Calculated properties

ScAuCd [P4/mmm] was studied in TM, where its density of states within about 0.2 eV of the Fermi level equals 0.492 states/eV per atom.
Within DFT (r2SCAN), Sr2Ir [I4/mcm] is found to have a density of states within about 0.2 eV of the Fermi level of 0.500 states/eV per atom and an energy relative to the Fm-3m structure of 6.16 meV/atom.
GdMn2Si2 [No. 139] (+1.6% equibiaxial strain in (001), other strain components zero) was studied in DFT-PBEsol, where its density of states within about 0.2 eV of the Fermi level equals 0.575 states/eV per atom, its spin polarisation near the Fermi level equals -17.88 %, its largest spin moment on one atom equals 6.767 μB, its energy relative to the unstrained cell equals 7.434 meV/atom and its mean in-plane stress, positive in tension equals 4.754 GPa.
Within DFT-PBEsol, MnFe4Pt3 [No. 25] (keeping the MnFe4Ni3 lattice) (remark: doubtful) is found to have a density of states within about 0.2 eV of the Fermi level of 1.214 states/eV per atom, a spin polarisation near the Fermi level of -3.28 % and a largest spin moment on one atom of 1.856 μB.